{"compound": "dissociative attachment process e + WO2Br → O + WOBr⁻ in the gas phase", "method": "ωB97M-V//ωB97X-D3(BJ)", "remark": "not checked against measurements; a ground state's spin is unsure", "thermodynamic threshold energy at 0 K [eV]": 4.99}
{"compound": "the gas-phase dissociative electron attachment e⁻ + Mo(CO)(NO) → Mo(CO) + NO⁻", "method": "CCSD(T)//ωB97X-D3(BJ)", "remark": "not checked against measurements; some of this molecule's thresholds have a large triples correction; a ground state's spin is unsure; spin-contaminated", "thermodynamic threshold energy at 0 K [eV]": 3.05}